Computed values

According to SevenNet-l3i5 (machine-learned potential), monoclinic Sc₂InAl₂N₅ in C2/m, No. 12 has an energy of formation of -1.10 eV per atom. According to WC, a sheet of rhombohedral GeSb₂SeTe₃ in R3m, No. 160 (1-layer slab) (remark: doubtful: it includes the strain energy of another functional's geometry) has an energy of formation of -0.10 eV per atom. According to WC, orthorhombic CsSrBr₃ in Pnma, No. 62 (remark: doubtful: it includes the strain energy of another functional's geometry) has an energy of formation of -2.33 eV per atom. According to PBE, trigonal TiWC in P3m1, No. 156 has an energy of formation of -0.50 eV per atom.